DFT results

| Formula | Space group | Case | Theory | Result |
|---|---|---|---|---|
| CuLi2As | No. 194 | lattice fixed to that of Li2CuP | DFT-PBEsol | density of states within about 0.2 eV of the Fermi energy 0.089 states/eV per atom |
| IrRuWTi | No. 99 | lattice fixed to that of TiWRuCu | DFT (LDA) | density of states within about 0.2 eV of the Fermi energy 1.058 states/eV per atom; average Fermi velocity 2.776 10⁵ m/s |
| Al2Ta3Ti3 | No. 155 | - | DFT-PBEsol | density of states within about 0.2 eV of the Fermi energy 1.391 states/eV per atom; Hill shear modulus 54.17 GPa; Hill Young's modulus E_H 145.1 GPa; c11 219.9 GPa; c12 111.7 GPa; c13 123.2 GPa |
| InAgNi2 | No. 225 | - | DFT-PBE | density of states within about 0.2 eV of the Fermi energy 0.586 states/eV per atom; average Fermi velocity 5.465 10⁵ m/s |
| C40 NbSi2 | No. 181 | - | DFT (LDA) | density of states within about 0.2 eV of the Fermi energy 0.386 states/eV per atom |
| TiHfCN | No. 123 | - | DFT (LDA) | density of states within about 0.2 eV of the Fermi energy 0.286 states/eV per atom; average Fermi velocity 6.808 10⁵ m/s |
| D022 Al3Ta | - | - | DFT (LDA) | density of states within about 0.2 eV of the Fermi energy 0.153 states/eV per atom; average Fermi velocity 3.419 10⁵ m/s |
| CsN2 | I4/mmm | on the lattice of CsO2 | revPBE | density of states within about 0.2 eV of the Fermi energy 0.830 states/eV per atom; average Fermi velocity 3.004 10⁵ m/s; direction-averaged Drude plasma frequency 3.116 eV; basal-plane Drude plasma energy ħω_p 2.753 eV; intraband plasma frequency ω_p (E ∥ c) 3.740 eV; directionally averaged resistivity–mean free path product 17.75 10⁻¹⁶ Ω m² |
| PtSnO2 | R-3m | on the lattice of PtCoO2 | TPSS | density of states within about 0.2 eV of the Fermi energy 0.347 states/eV per atom; average Fermi velocity 4.889 10⁵ m/s |
| TaWC2 | No. 156 | - | RPBE | density of states within about 0.2 eV of the Fermi energy 0.612 states/eV per atom; average Fermi velocity 3.644 10⁵ m/s |
| Ca | Im-3m | - | DFT-r2SCAN | density of states within about 0.2 eV of the Fermi energy 1.447 states/eV per atom; average Fermi velocity 4.281 10⁵ m/s; direction-averaged Drude plasma frequency 4.848 eV; directionally averaged resistivity–mean free path product 10.98 10⁻¹⁶ Ω m²; ΔE vs. FCC 16.30 meV per atom |
| hexagonal WC | - | - | DFT-PBE | density of states within about 0.2 eV of the Fermi energy 0.149 states/eV per atom; direction-averaged Drude plasma frequency 3.223 eV; basal-plane Drude plasma energy ħω_p 3.245 eV; intraband plasma frequency ω_p (E ∥ c) 3.179 eV; directionally averaged resistivity–mean free path product 25.70 10⁻¹⁶ Ω m²; ρλ figure of merit for basal-plane transport 24.49 10⁻¹⁶ Ω m² |